Calculated properties

Formula	Symmetry	Case	Method	Bulk elastic modulus [GPa]	lab value
nickel gold nitride (Ni3AuN)	Pm-3m, #221	-	SevenNet-0 (machine-learned potential)	138	-
Hg2Mg2SSe3	P3m1, #156	-	PET-OMAD-S (machine-learned potential)	49	-
Fe5PtPdNi3 intermetallic	Amm2, #38	-	EAM (force field)	149	-
TiGeO4	I-4, #82	on the lattice of SiGeO4	MACE-MPA-0 (machine-learned potential)	28	-
PdNi5 intermetallic	P-62m, #189	on the lattice of MnNi5	PET-OMat-S (machine-learned potential)	238	-
Hf4Mn	Ibam	-	PET-OMat-S (machine-learned potential)	86	-
CaSbO3	C2/m	on the lattice of SrSbO3	SevenNet-l3i5 (machine-learned potential)	97	-
Ca2TiBiO6	R3	-	MACE-MPA-0 (machine-learned potential)	96	-
Zr2GeSb3	P-4m2, #115	-	PET-MAD-S 1.6 (machine-learned potential)	85	-
Ni4BGe	P4/mmm, #123	-	hybrid DFT (HSE06)	196	-
Co3Pt2Pd5	P4/mmm	-	EAM (force field)	226	-
barium silver phosphide (Ba3Ag2P4)	C2/m, #12	-	PET-MAD-S 1.6 (machine-learned potential)	54	-
Pt7Ni5 intermetallic	Pmm2, #25	-	PET-OMat-S (machine-learned potential)	218	-
NaK3ZrSe2S2	Cmm2, #35	-	PET-MAD-S 1.6+D3(BJ) (machine-learned potential)	9	-
Pb5C3Ge2	P3m1, #156	-	PET-MAD-S 1.6 (machine-learned potential)	57	-
V6RuCo	Pm-3	-	DFT (PBEsol)	236	-
Ti5Co4Cu intermetallic	P4/mmm, #123	-	EAM (force field)	126	-
TaWV2C4	C2/m	-	DFT (r2SCAN)	325	-
Ru2CoAl3 intermetallic	P4/mmm, #123	-	MACE-MPA-0 (machine-learned potential)	188	-
H4MnP3NS6	R3, #146	-	DFT (PBEsol)	23	-
anti-Ruddlesden–Popper Ca4As2O	-	-	DFT (PBEsol)	62	-
rock-salt HfN	Fm-3m	-	DFT (r2SCAN)	284	bulk modulus = 306 GPa (rock salt, from single-crystal elastic constants)
magnesium indium chloride (MgInCl5)	Immm, #71	-	SevenNet-l3i5 (machine-learned potential)	27	-
Ca4As2BrI	R-3m, #166	-	PET-MAD-S 1.6 (machine-learned potential)	33	-